DFT results

crystal & space group & method & bulk modulus [GPa] \\
\hline
Al6PAs3Sb2 & P-4m2 & PET-OMat-S (machine-learned potential) & 62 \\
WMo2Cr & F-43m & LDA & 299 \\